{"compound": "tetragonal IrCo3Al4", "space_group": "P4/mmm", "method": "WC", "volume [Å³/atom]": 12}